Computed values

PBEsol run on LGSe, (11-20)-oriented film, thickness t ≈ 8 Å (ordered-cell indices), S substitution at the outermost Se sites finished: valence band maximum below the vacuum level = 5.78 eV
PET-OMAD-S (machine-learned potential) run on MoSi2-type Au2Al finished: atomic volume = 16.1 A^3/atom